## dried amorphous SiO2, with strained, exposed Si and 1.4 free OH per nm², N atom (bonded to 2 C and Zr, and to Si of the surface; one of 2 alike) of intact adsorbed Zr(NMe2)4, coverage 0.69 per nm²
r2SCAN on r2SCAN+rVV10 geometries results
remark: one small patch, and a learned potential made the glass; the surface is metastable, as it has a lower form
ground-state partial charge on N from Bader analysis: -1.46 e
net Bader charge of the core-ionized nitrogen atom, core-hole charge included: -1.29 e
adsorbate Bader electron gain in the core-hole state (overstates charge transfer): 0.17
max–min spread in initial-state N 1s chemical shifts among like atoms: 0.11 eV

## bare AlN(10-10) surface, surface N atom (bonded to 3 Al, and to Ta of the adsorbate; 0.1 Å above the adsorbate-free surface's top heavy atom) beside reacted TaCl5 (split into Cl4Ta (on Al and N) and Cl (on Al)), areal coverage of 1.08 per square nanometer
r2SCAN on r2SCAN+rVV10 geometries results
remark: other products may be lower
ground-state partial charge on N from Bader analysis: -2.09 e
net Bader charge of the core-ionized nitrogen atom, core-hole charge included: -1.64 e

## wurtzite gallium nitride, B_Ga–In_Ga pair, charge 0, atom: N with 1 B at 1.62 Å, 2 Ga at 1.98 to 1.99 Å and 1 In at 2.14 Å, 1.6 Å from the defect
DFT (r2SCAN) results
ground-state q_Bader(N): -1.73 e
change in N Bader charge relative to the perfect crystal: -0.12 e

## h-boron nitride, Mg_B–V_N pair, at the experimental lattice parameters, charge state -2
DFT (r2SCAN) results
remark: the vacancy's electrons may be shared out unevenly
2-atom average of the N net atomic charge (Bader) at 3.0 Å from the defect center: -2.24 e
2-atom average of the B net atomic charge (Bader) at 3.4 Å from the defect center: 2.21 e
3-atom average of the B net atomic charge (Bader) at 3.5 Å from the defect center: 2.21 e

## clean β-Si3N4(0001) slab, surface N atom (bonded to 2 Si, and to C of the adsorbate; 0.2 Å below the adsorbate-free surface's top heavy atom) beside reacted dicobalt hexacarbonyl tert-butylacetylene (split into C12H9Co2O6 (on N and Si) and H (on N)), areal coverage of 0.67 per square nanometer
r2SCAN on r2SCAN+rVV10 geometries results
remark: the surface is metastable, as it has a lower form; other products may be lower
ground-state partial charge on N from Bader analysis: -1.90 e
net Bader charge of the core-ionized nitrogen atom, core-hole charge included: -1.53 e